Compound & Symmetry & Theory & Result \\
\hline
NiCmO3 & Pnma & r²SCAN+U & net moment 8 μB per formula unit; magnetisation 1.67 T; spin polarisation at Fermi level 100 % \\
orthorhombic Ba$_{2}$La$_{3}$Cu$_{2}$CmO$_{10}$ & Amm2 & r2SCAN & net moment 5 μB per formula unit; magnetisation 0.22 T \\
orthorhombic CmP$_{3}$O$_{9}$ & C222$_{1}$ & r2SCAN & net moment 0.00 μB per formula unit \\
K3CmSi2O7 & P63/mmc & r2SCAN & net moment 7 μB per formula unit; magnetisation 0.38 T \\
GdCmS3 & Pnma & r2SCAN & net moment 0.00 μB per formula unit \\
cubic Ba$_{2}$ScCmO$_{6}$ & Fm-3m & r2SCAN & net moment 5 μB per formula unit; magnetisation 0.38 T; spin polarisation at Fermi level 100 % \\
orthorhombic CsCmSiS$_{4}$ & Pnma & r²SCAN+rVV10 & net moment 0.00 μB per formula unit \\
NiGaCm3S7 & P63 & r2SCAN & net moment 0.00 μB per formula unit \\
orthorhombic UCm$_{3}$O$_{7}$ & Cmcm & r²SCAN+U & net moment 0.00 μB per formula unit \\
cubic Cm & Fm-3m & r2SCAN & net moment 0.00 μB per formula unit \\
orthorhombic LaCr$_{2}$CmO$_{6}$ & Pmc2$_{1}$ & r²SCAN+U & net moment 0.00 μB per formula unit \\
Rb2NaCmBr6 & Fm-3m & r²SCAN+rVV10 & net moment 7 μB per formula unit; magnetisation 0.23 T \\
Cm2Sn2O7 & Fd-3m & r2SCAN & net moment 0.00 μB per formula unit \\
Cs2LiCmCl6 & Fm-3m & r²SCAN+rVV10 & net moment 7 μB per formula unit; magnetisation 0.28 T \\
CsCmSe2 & R-3m & r²SCAN+rVV10 & net moment 0.00 μB per formula unit \\
CuCm2(SO4)2(TeO3)2 & P-1 & r²SCAN+U & net moment 0.00 μB per formula unit \\
hexagonal CmPt$_{2}$Sn & P6$_{3}$/mmc & r2SCAN & net moment 0.00 μB per formula unit \\
rhombohedral Pb$_{4}$CmF$_{11}$ & R3m & r2SCAN & net moment 7 μB per formula unit; magnetisation 0.32 T \\
rhombohedral CmZn$_{3}$As$_{3}$ & R-3 & r2SCAN & net moment 0.00 μB per formula unit \\
monoclinic Cm$_{4}$BCl$_{5}$ & C2/m & r²SCAN+rVV10 & net moment 0.00 μB per formula unit \\
tetragonal CmSbSe & P4/nmm & r²SCAN+rVV10 & net moment 0.00 μB per formula unit \\
monoclinic Ra$_{2}$NpCmO$_{6}$ & C2/m & r2SCAN & net moment 0.00 μB per formula unit \\
rhombohedral Bi$_{3}$CmRu$_{4}$O$_{14}$ & R-3m & r2SCAN & net moment 6.63 μB per formula unit; magnetisation 0.28 T; spin polarisation at Fermi level 24 % \\
tetragonal Th$_{4}$CmO$_{10}$ & I4/mmm & r2SCAN & net moment 0.00 μB per formula unit \\
orthorhombic La$_{3}$Fe$_{2}$Cr$_{2}$CmO$_{12}$ & Pmm2 & r²SCAN+U & net moment 0.00 μB per formula unit \\
CaMn2Cm2Ti2O12 & P1 & r²SCAN+U & net moment 0.00 μB per formula unit \\
orthorhombic Mn$_{2}$AmCmO$_{6}$ & Pmn2$_{1}$ & r²SCAN+U & net moment 5 μB per formula unit; magnetisation 0.49 T; spin polarisation at Fermi level 17 % \\
CmPN3 & P21 & r2SCAN & net moment 6 μB per formula unit; magnetisation 1.06 T; spin polarisation at Fermi level 100 % \\
triclinic SrCaBiCmO$_{6}$ & P-1 & r2SCAN & net moment 0.00 μB per formula unit \\
tetragonal Cs$_{4}$CmO$_{5}$ & I4 & r2SCAN & net moment 4 μB per formula unit; magnetisation 0.19 T; spin polarisation at Fermi level 100 % \\
KCmSiS4 & P21 & r²SCAN+rVV10 & net moment 0.00 μB per formula unit \\
tetragonal Ra$_{2}$CmMoO$_{6}$ & I4/mmm & r²SCAN+U & net moment 0.00 μB per formula unit \\